Simulation summary

vdW-DF2 gives Pd_Y× in Y₃PdAl₅ in #157 (27-atom cell) a D(E) averaged from about 0.4 eV below to about 0.4 eV above E_F of 0.471 states/eV per atom. DFT-PBEsol gives Hf₃ZrO in #1 a D(E) averaged from about 0.4 eV below to about 0.4 eV above E_F of 0.646 states/eV per atom. DFT-PBEsol predicts that Al_Zn (4-fold site) in ThZn₄ in #139 (1 in 20) has a D(E) averaged from about 0.4 eV below to about 0.4 eV above E_F of 0.532 states/eV per atom. DFT (r2SCAN) gives P_Te in LaYBiTe in #160 (1 in 7) a D(E) averaged from about 0.4 eV below to about 0.4 eV above E_F of 0.413 states/eV per atom.